DFT results

Formula  Symmetry  Functional  Result  measured
calcite-type InBO₃ (101̄4) surface  -  r2SCAN  surface formation energy 0.92 J/m2  -
Nb₃Se₄  P6₃/m  r²SCAN+D4  formation energy -1.04 eV atom⁻¹  -
CaGa₂P₂  P6₃/mmc  HSE06  net spin moment 0.00 μB/atom  -
VSbO₅  C2/c  r²SCAN+U  shear modulus 41 GPa; E-modulus 100 GPa  -
beta-BiFeO₃  Pnma  r2SCAN  max. atomic moment 3.82 Bohr magnetons; magnetic polarization J 0.00 T; magnetic energy difference ΔE = E_other − EFM (lowest-energy other order) -263 meV per magnetic atom  BiFeO3 (R3c): ordered moment 3.75 μB (for Fe); BiFeO3 (rhombohedral, R3c): saturation magnetisation 0.00616 T (film, weak ferromagnetism, from M-H loop)
Si₃C  P4̄m2  r2SCAN  cell volume per atom 14.7 A^3/atom  -
Mg4As2O9  P-3c1  HSE06  calculated Eg 5.55 eV  -
SrTiN₂  P4/nmm  PBEsol, with the gap widened to HSE06's  optical dielectric constant ε∞ with the gap opened to match HSE06 7.1; ε_static (Eg widened to the HSE06 value) 31.7  -